Computed values

crystal  system  theory  remark  result
a shorted capacitor of polar (Pca21) Hf0.5Zr0.5O2 (111) between Ru(0001) electrodes  6 cation planes thick, ordered alloy, hcp Ru strained to fit the film, abrupt single-domain model, polarization counted from cubic fluorite, polarized from bottom to top, with one O vacancy in the outermost layer at the top interface, one per 45 Å², neutral cell  r2SCAN+rVV10  not checked against measurements  E_f(vacancy) (vs. O2 at 0 K, uncorrected) 4.13 eV; electron donation from the defect to the bottom electrode (BE) atoms by Bader partitioning 0.03; net electrons gained by the top electrode's host atoms from the defect (QTAIM) 0.79
shorted metal-ferroelectric-metal structure of Pca2_1 Hf0.5Zr0.5O2(001) with Ti-terminated TiN(111) as top and bottom electrodes  8 cation planes thick, ordered alloy, rock-salt TiN strained to fit the film, abrupt single-domain model, polarization counted from cubic fluorite, polarized from bottom to top, with one O vacancy in the outermost layer at the bottom interface, one per 79 Å², neutral cell  RPBE on r2SCAN+rVV10 geometries  not checked against measurements; the film became distorted at an interface  E_f(vacancy) (vs. O2 at 0 K, uncorrected) 5.00 eV
short-circuited Mo(110)/Hf0.5Zr0.5O2(001)/Mo(110) capacitor with a polar Pca2_1 film  8 cation planes thick, ordered alloy, bcc Mo strained to fit the film, abrupt single-domain model, polarization counted from cubic fluorite, polarized from bottom to top, with one O vacancy between cation planes 4 and 5 from the bottom, on a site that is fourfold in the bulk, one per 79 Å², neutral cell  PBEsol on r2SCAN+rVV10 geometries  not checked against measurements  E_f(vacancy) (vs. O2 at 0 K, uncorrected) 6.06 eV